[DFT-r2SCAN] Ca₂Rh₃PdSb₄ (space group P4̄m2): unscreened Drude plasma energy = 4.30 eV, lowest unscreened intraband plasma energy over electric-field directions = 3.08 eV, lowest bulk plasmon energy = 15.58 eV, localized surface plasmon resonance quality factor −ε_1/ε_2 at 633 nm = 0.51, α_s (opaque sample) = 41 %, luminous transmittance of a 10 nm thick film = 47 %